[HISS] 4H-carborundum, Pd substitutional on Si, Si_h site, net magnetic moment 0 μB when the charge is +2 and 1 μB when it is +1 (remark: such values missed their lab check): Franck–Condon relaxation energy in charge state +2 after a vertical transition from charge state +1 = 0.30 eV, HR factor, q = +2, starting at the q = +1 geometry = 5.1, effective vibrational energy ħΩ of the charge +2 state along the +2/+1 configuration coordinate = 50 meV, Franck–Condon relaxation energy in charge state +1 after a vertical transition from charge state +2 = 0.33 eV, HR factor, q = +1, starting at the q = +2 geometry = 5.3, effective vibrational energy ħΩ of the charge +1 state along the +2/+1 configuration coordinate = 52 meV
[hybrid DFT (HSE06)] sinoite (disilicon dinitride oxide), N monovacancy, spin magnetic moments of 1 and 0 μB in charge states 0 and -1, respectively (remark: the same atoms are lower as another defect; such values missed their lab check): Franck–Condon relaxation energy in charge state 0 after a vertical transition from charge state -1 = 1.21 eV, HR factor, q = 0, starting at the q = -1 geometry = 24, effective vibrational energy ħΩ of the charge 0 state along the 0/-1 configuration coordinate = 44 meV, Franck–Condon relaxation energy in charge state -1 after a vertical transition from charge state 0 = 1.29 eV, HR factor, q = -1, starting at the q = 0 geometry = 23, effective vibrational energy ħΩ of the charge -1 state along the 0/-1 configuration coordinate = 51 meV
[hybrid DFT (HSE06)] α-quartz SiO2 (P3221), Re on Si's site, net spin 4 μB at charge -1 and 3 μB at charge -2, in a metastable form at charge -1 (remark: a lower electronic state was found; such values missed their lab check): Franck–Condon relaxation energy in charge state -1 after a vertical transition from charge state -2 = 3.06 eV, Franck–Condon relaxation energy in charge state -2 after a vertical transition from charge state -1 = 2.60 eV
[DD-r2SCAN] sapphire (aluminum(III) oxide), Ca substitutional on Al, spin magnetic moments of 1 and 0 μB in charge states 0 and -1, respectively (remark: such values missed their lab check): Franck–Condon relaxation energy in charge state 0 after a vertical transition from charge state -1 = 1.42 eV, HR factor, q = 0, starting at the q = -1 geometry = 22, effective vibrational energy ħΩ of the charge 0 state along the 0/-1 configuration coordinate = 57 meV, Franck–Condon relaxation energy in charge state -1 after a vertical transition from charge state 0 = 1.90 eV, HR factor, q = -1, starting at the q = 0 geometry = 27, effective vibrational energy ħΩ of the charge -1 state along the 0/-1 configuration coordinate = 65 meV
[hybrid DFT (HSE06)] InGaZnO4 (P2/m), Mn on Ga's site, with its cations ordered, net spin 4 μB at charge 0 and 5 μB at charge -1 (remark: such values missed their lab check): Franck–Condon relaxation energy in charge state 0 after a vertical transition from charge state -1 = 1.44 eV, HR factor, q = 0, starting at the q = -1 geometry = 31, effective vibrational energy ħΩ of the charge 0 state along the 0/-1 configuration coordinate = 43 meV, effective vibrational energy ħΩ of the charge -1 state along the 0/-1 configuration coordinate = 35 meV, photoluminescence linewidth at 0 K for recombination of a valence-band hole with the defect in charge state -1 = 0.55 eV
[hybrid DFT (HSE06)] β-trisilicon tetranitride, vanadium substitutional on Si, spin magnetic moments of 0 and 1 μB in charge states +1 and 0, respectively (remark: such values missed their lab check): Franck–Condon relaxation energy in charge state +1 after a vertical transition from charge state 0 = 0.70 eV, HR factor, q = +1, starting at the q = 0 geometry = 7.4, effective vibrational energy ħΩ of the charge +1 state along the +1/0 configuration coordinate = 84 meV, Franck–Condon relaxation energy in charge state 0 after a vertical transition from charge state +1 = 0.72 eV, HR factor, q = 0, starting at the q = +1 geometry = 7.7, effective vibrational energy ħΩ of the charge 0 state along the +1/0 configuration coordinate = 85 meV
[hybrid DFT (HSE06)] m-zirconium(IV) oxide, interstitial F, net spin moment: 2 μB for charge +1, 1 μB for charge 0, metastable defect configuration for charge +1 (remark: the same atoms are lower as another defect; such values missed their lab check): Franck–Condon relaxation energy in charge state +1 after a vertical transition from charge state 0 = 0.55 eV, HR factor, q = +1, starting at the q = 0 geometry = 12, effective vibrational energy ħΩ of the charge +1 state along the +1/0 configuration coordinate = 32 meV, Franck–Condon relaxation energy in charge state 0 after a vertical transition from charge state +1 = 1.20 eV, HR factor, q = 0, starting at the q = +1 geometry = 28, effective vibrational energy ħΩ of the charge 0 state along the +1/0 configuration coordinate = 37 meV
[DD-r2SCAN] elemental silicon (Si), Se-Se pair (Se(Si)–Se(Si)), spin magnetic moments of 1 and 0 μB in charge states +1 and 0, respectively (remark: such values missed their lab check): Franck–Condon relaxation energy in charge state +1 after a vertical transition from charge state 0 = 0.02 eV, HR factor, q = +1, starting at the q = 0 geometry = 0.68, effective vibrational energy ħΩ of the charge +1 state along the +1/0 configuration coordinate = 24 meV, Franck–Condon relaxation energy in charge state 0 after a vertical transition from charge state +1 = 0.02 eV, HR factor, q = 0, starting at the q = +1 geometry = 0.66, effective vibrational energy ħΩ of the charge 0 state along the +1/0 configuration coordinate = 24 meV
[DD-r2SCAN] bixbyite diindium trioxide (Ia-3, no. 206), S substitutional on O, spin magnetic moments of 0 and 1 μB in charge states +6 and +5, respectively (remark: it has rearranged away from the named sites; the same atoms are lower as another defect; a lower electronic state was found; one charge is never the lowest (negative U); an unsure charge correction; such values missed their lab check): Franck–Condon relaxation energy in charge state +6 after a vertical transition from charge state +5 = 3.41 eV
[DFT (r2SCAN)] gallium mononitride (GaN), W substitutional on Ga, spin magnetic moments of 1 and 2 μB in charge states +2 and +1, respectively (remark: such values missed their lab check): Franck–Condon relaxation energy in charge state +2 after a vertical transition from charge state +1 = 0.58 eV, HR factor, q = +2, starting at the q = +1 geometry = 10, effective vibrational energy ħΩ of the charge +2 state along the +2/+1 configuration coordinate = 51 meV, Franck–Condon relaxation energy in charge state +1 after a vertical transition from charge state +2 = 0.57 eV, HR factor, q = +1, starting at the q = +2 geometry = 10, effective vibrational energy ħΩ of the charge +1 state along the +2/+1 configuration coordinate = 49 meV
[DFT (r2SCAN)] m-hafnium(IV) oxide, Te substitutional on O, O site type: 3 × Hf at mean 2.08 Å, spin polarization 0 μB at q = 0 and 1 μB at q = -1 (remark: from an extrapolated curve; such values missed their lab check): Franck–Condon relaxation energy in charge state -1 after a vertical transition from charge state 0 = 0.59 eV, HR factor, q = -1, starting at the q = 0 geometry = 17
[DFT (r2SCAN)] beta-gallium sesquioxide, Fe substitutional on Ga, Ga site type: 6 × O at mean 2.00 Å, spin polarization 5 μB at q = 0 and 4 μB at q = -1 (remark: one charge would lose its carrier to a band; this level is far from its measurements; from an extrapolated curve; such values missed their lab check): Franck–Condon relaxation energy in charge state -1 after a vertical transition from charge state 0 = 0.62 eV, HR factor, q = -1, starting at the q = 0 geometry = 12